Computed values

1. Y4AgSeS2 [P2/m]: DFT-r2SCAN imaginary part of the interband dielectric function at 3 eV 5.1, imaginary part of the interband dielectric function at 5 eV 4.8
2. tetragonal Sc2Ge [P4/nmm, #129]: DFT-r2SCAN imaginary part of the interband dielectric function at 3 eV 10, imaginary part of the interband dielectric function at 5 eV 10
3. orthorhombic Sr2CaRh2 [Immm, #71]: DFT-r2SCAN imaginary part of the interband dielectric function at 0.5 eV 26, imaginary part of the interband dielectric function at 0.75 eV 15, imaginary part of the interband dielectric function at 1 eV 14, imaginary part of the interband dielectric function at 1.25 eV 16, imaginary part of the interband dielectric function at 1.5 eV 15, imaginary part of the interband dielectric function at 2 eV 13
4. LaRhPtIn [P-3m1]: DFT-r2SCAN imaginary part of the interband dielectric function at 0.5 eV 73, imaginary part of the interband dielectric function at 0.75 eV 59, imaginary part of the interband dielectric function at 1 eV 39, imaginary part of the interband dielectric function at 1.25 eV 27, imaginary part of the interband dielectric function at 1.5 eV 19, imaginary part of the interband dielectric function at 2 eV 15
5. orthorhombic YSc2S3 [Immm, #71]: DFT-r2SCAN imaginary part of the interband dielectric function at 0.5 eV 27, imaginary part of the interband dielectric function at 0.75 eV 6.6, imaginary part of the interband dielectric function at 1 eV 3.2, imaginary part of the interband dielectric function at 1.25 eV 2.2, imaginary part of the interband dielectric function at 1.5 eV 1.8, imaginary part of the interband dielectric function at 2 eV 1.7
6. orthorhombic Pd2Ag3Au [Cmmm, #65]: DFT-r2SCAN imaginary part of the interband dielectric function at 3 eV 9.6, imaginary part of the interband dielectric function at 5 eV 4.4
7. cubic YPtAgAu [F-43m, #216]: DFT-r2SCAN imaginary part of the interband dielectric function at 3 eV 9.0, imaginary part of the interband dielectric function at 5 eV 6.5
8. hexagonal Mg9Cu2Al3Si7 [P-6, #174]: DFT-r2SCAN imaginary part of the interband dielectric function at 0.5 eV 13, imaginary part of the interband dielectric function at 0.75 eV 10, imaginary part of the interband dielectric function at 1 eV 11, imaginary part of the interband dielectric function at 1.25 eV 11, imaginary part of the interband dielectric function at 1.5 eV 20, imaginary part of the interband dielectric function at 2 eV 25
9. cubic BaMg3Ir [Pm-3m, #221]: DFT-r2SCAN imaginary part of the interband dielectric function at 0.5 eV 7.3, imaginary part of the interband dielectric function at 0.75 eV 4.6, imaginary part of the interband dielectric function at 1 eV 3.5, imaginary part of the interband dielectric function at 1.25 eV 3.1, imaginary part of the interband dielectric function at 1.5 eV 3.0, imaginary part of the interband dielectric function at 2 eV 11
10. hexagonal YPdP [P6_3/mmc, #194]: DFT-r2SCAN imaginary part of the interband dielectric function at 0.5 eV 3.3, imaginary part of the interband dielectric function at 0.75 eV 2.0, imaginary part of the interband dielectric function at 1 eV 2.2, imaginary part of the interband dielectric function at 1.25 eV 16, imaginary part of the interband dielectric function at 1.5 eV 22, imaginary part of the interband dielectric function at 2 eV 16
11. rhombohedral ordered Hf0.25Zr0.75Al2 [R3m, #160]: DFT-r2SCAN imaginary part of the interband dielectric function at 3 eV 19, imaginary part of the interband dielectric function at 5 eV 11
12. tetragonal La5Sb2AsN [P4/mmm, #123]: r2SCAN+rVV10 imaginary part of the interband dielectric function at 0.5 eV 19, imaginary part of the interband dielectric function at 0.75 eV 17, imaginary part of the interband dielectric function at 1 eV 12, imaginary part of the interband dielectric function at 1.25 eV 7.8, imaginary part of the interband dielectric function at 1.5 eV 4.6, imaginary part of the interband dielectric function at 2 eV 6.7